First-principles data

Task: estimate the ωB97X-D3(BJ) result for the gas-phase protolysis Ti(CH3)2Cp2 + HCl → Ti(CH3)Cp2Cl + CH4.
Answer: r(Ti–Cl) for the bond formed in the first product 2.32 Å, Mayer bond order of the new Ti-Cl bond in the first product 1.06, Hirshfeld charge of Ti in the first product 0.32 e, length of the newly formed H–C bond in the second product 1.10 Å and Mayer bond order of the new H-C bond in the second product 1.00